DFT results

HSE run on La2Sn2O7 (space group Fd-3m), -1.5% uniaxial strain along [110] finished: computed minimum vertical band gap = 4.518 eV, energy relative to the unstrained structure = 2.416 meV/atom, uniaxial stress (+ tensile, − compressive) = -3.584 GPa [expt.: unstrained La2Sn2O7 (pyrochlore, Fd-3m): band gap 4.3 eV]